Calculated properties

Within r2SCAN+U, Ba₈Cr₇AsF₄₀ in P1 is found to have a density of 4.80 g/cm³ and an energy above competing phases of 8 meV/atom.
anti-CdI2-type Ti2O in P-3m1 was studied in PBEsol, where its net magnetic moment equals 0.00 μB/atom.